First-principles data

Formula; System; Functional; Remark; Surface-normal component of the infrared intensity per cell [km/mol]
OH-terminated α-cristobalite SiO2(101) with 4.9 single Si-OH groups per nm²; band of the torsion of OH bonded to Si (one mode per cell) at the reacting site after the step Hf-O-H* + ZnEt2 → Hf-O-ZnEt* + C2H6 (earlier: HfCl4 binds at O-H and loses Cl as HCl, then H2O replaces the grafted group's Cl with OH, releasing HCl (three times)), cell covering 1.6 square nanometres; rev-vdW-DF2; "not checked against measurements; the product may have lower forms"; 85
β-Si3N4(0001) with 6.0 NH2 and 6.0 NH per nm²; band of the symmetric C-H stretch of CH3 bonded to C (one mode per cell) at the reacting site after the step N-H* + Ru(EtCp)(dmpd) → N-Ru(EtCp)* + Hdmpd (dmpd = 2,4-dimethylpentadienyl), 1.5 nm² cell; r2SCAN+rVV10; "not checked against measurements; the product may have lower forms"; 0.0